PBEsol on HSE06 geometries predicts that N on O's site next to Zn on Al's site in α-Al2O3 in R-3c (charge +1, spin 1/2, about C1 symmetry, nucleus: Al with 6 O at 1.83 to 1.99 Å, 2.87 Å from the atom with the most spin) (remark: this charge is never the stable one) has a quadrupole coupling constant C_Q(²⁷Al) of 4.91 MHz and a net unpaired spin inside the atomic Voronoi polyhedron of 0.007 electrons.
r2SCAN on HSE06 geometries gives Hf on Al's site next to a vacancy of Al in wurtzite AlN in P63mc (charge +1, spin 3/2, about Cs symmetry, nucleus: Al with 4 N at 1.85 to 1.89 Å, 3.82 Å from the atom with the most spin, mean of 2 alike) (remark: the ground state is unsure) a quadrupole coupling constant C_Q(²⁷Al) of -5.63 MHz and a net unpaired spin inside the atomic Voronoi polyhedron of -0.002 electrons.